DFT results

PBE gives θ-TaN a lowest optical phonon at the zone centre (negative if imaginary) of 516.4 cm⁻¹.
LDA gives wurtzite InN (P63mc) (-0.75% uniaxial strain along [1-100]) a lowest optical phonon at the zone centre (negative if imaginary) of 84.37 cm⁻¹.